Within RPBE//r2SCAN+rVV10, the removal of one surface atom as AlF3(g) on rearranged form of fluorinated α-Al2O3(1-102), with terminal F and bridging F, after replacing 2.5 O per nm² by 2 F each (1.22 nm² cell) (remark: not checked against measurements; a rebuilt layer, which a real surface needn't reach; an upper bound) is found to have a removal energy of the most easily removed site found, with surface species providing any ligands of 2.08 eV. Within HSE06, Y on Al's site next to a vacancy of N in wurtzite AlN (P63mc) (charge -2, spin 1/2, about Cs symmetry, nucleus: Al with 3 N at 1.93 to 1.99 Å, 2.84 Å from the atom with the most spin, mean of 2 alike) (remark: the isotropic part lacks core polarization) is found to have a smallest-magnitude principal value of the ²⁷Al hyperfine tensor of 284 MHz, a ²⁷Al principal hyperfine constant Aii (middle in magnitude) of 291 MHz and a principal ²⁷Al hyperfine coupling of largest magnitude of 336 MHz. Within r2SCAN, Ru(i) migration in wurtzite BeO (P63mc) (path: the lowest for long-range travel within one plane, charge +1) (remark: not checked against measurements) is found to have an activation energy for migration of 1.19 eV. An O atom (of a hydroxyl; neighbours Ga at 1.87 Å (which has 4 O), In at 2.18 Å (5 O); H at 0.990 Å; 0.99 Å from the defect) at interstitial H (charge +1; as a hydroxyl; nearest metals In at 2.5 Å, Ga at 2.5 Å, Zn at 2.9 Å, In at 2.9 Å and In at 3.1 Å) in amorphous mixed oxide of indium, gallium and zinc in the atomic proportions 5:1:3 was studied in r2SCAN ΔSCF (remark: a learned potential made the glass; includes a lasting rearrangement of the glass; without the cell's charged background, about 0.2 eV higher per unit of positive charge), where its ΔEB(O 1s) with respect to the pristine-film O average equals 1.72 eV. Within rev-vdW-DF2//r2SCAN+rVV10, the reaction O(g) → O(surface) on 4H-SiC(000-1):H (one H per top C atom) following adsorption of 24.4 O per square nanometre (0.98 nm² surface cell) (remark: r2SCAN+rVV10 missed its lab check on metals; a rebuilt layer, which a real surface needn't reach; on the hexagonally stacked one of this polytype's two terraces) is found to have an average reaction energy from zero to this coverage of -6.12 eV. Within r2SCAN+rVV10 on rev-vdW-DF2 geometries, an ordered monolayer of the phosphonic acid C6H2F5O3P (R-PO(OH)2 → RPO3H* + ½ H2, R = pentafluorophenyl) on bare NiAl(110) (remark: not checked against measurements; a small difference, which magnifies errors) is found to have a reaction energy ΔEr per molecule inserted into the monolayer (from 2.89 to 3.46 molecules/nm², negative if downhill) of -2.6 eV and a reaction energy ΔEr per molecule inserted into the monolayer (from 3.46 to 4.33 molecules/nm², negative if downhill) of -2.7 eV. a silicon vacancy close to the Si(001)/Si2N2O interface (0.9 Å on the Si side of interface 1, site with 2 N and 2 Si bonded neighbours) was studied in HISS (remark: one site in one model; shallow levels aren't counted; a nearby site is lower; a lower state of another sort isn't counted; includes a wider rearrangement of the stack; the carrier is trapped on other atoms nearby; its rebonding leaves an atom further out short of a bond), where its stable charge state at the Si VBM equals 2 e and its equilibrium charge state at EF = EC in Si equals -1 e. The recoil ejection of Ti from the surface of fluorinated anatase TiO2(001), with 4.7 terminal F per nm² (Ti knocked outward at 0° to the surface normal, starting 1.67 Å below the highest atom, 5 Ti-O bonds to the substrate, 1.28 nm² supercell at 0 K) was studied in r2SCAN molecular dynamics (remark: not checked against measurements; the free atom's calculated spin isn't the real one's), where its outward E_kin of TiO2 after escape (estimate for 15.93 eV recoil) equals 0.19 eV, its outward E_kin of TiO2 after escape (estimate for 17.03 eV recoil) equals 1.18 eV, its outward E_kin of TiO2 after escape (estimate for 21.62 eV recoil) equals 4.72 eV and its outward E_kin of TiO2 after escape (estimate for 30.86 eV recoil) equals 9.76 eV. Within RPBE, Co at the coincidence interface of Mo(110) with N-terminated TiN(111) (one solute atom per 0.98 nm², matched at 14:13 surface cells, rotated by 0.8°, TiN strained by 0.2% and -2.7%) (remark: the same calculation in r2SCAN missed its lab check; an idealized interface, with no sites tried inside the TiN; the fracture surfaces are metastable) is found to have a Rice-Wang ΔW_sep per solute, solute retained on the cleaved Mo surface (< 0 embrittling) of -0.67 eV. Within transition-state theory on r2SCAN+rVV10, the reaction Mg-O + H2 → Mg-H + H-O of one molecule with one Mg-O bond in amorphous MgSiO3 (at one 2.21 Å bond picked as typical, with the attacked Mg bonded to 5 O, and the leaving O to 2 Si and 1 Mg at angles of 90° and 120° to the bond) (remark: not checked against measurements; a learned potential made the glass; other bonds change too; the highest of 2 saddles; no tunnelling or back reaction) is found to have a base-10 logarithm of the ZPE-inclusive rate prefactor in s⁻¹ at 25 °C of 10.5, a base-10 logarithm of the ZPE-inclusive rate prefactor in s⁻¹ at 400 °C of 10.9 and a base-10 logarithm of the ZPE-inclusive rate prefactor in s⁻¹ at 900 °C of 11.0. Within PW6B95-D3(BJ)//ωB97X-D3(BJ), the gas-phase ligand exchange MoH2(O)Cl2 + BH3 → MoH3(O)Cl + BH2Cl (remark: not checked against measurements) is found to have an enthalpy of reaction at 298 K of -10.3 kJ/mol. ZnO (P63mc) with Ca on 1.39% of the Zn sites (5.9×10²⁰ cm⁻³) (periodic array of neutral dopants, at the undoped r2SCAN lattice, no spin-orbit coupling) was studied in TASK on r2SCAN geometries (remark: the same calculation in HSE06 missed its lab check), where its calculated doping-induced band gap change between the host-like band edges equals 0.048 eV.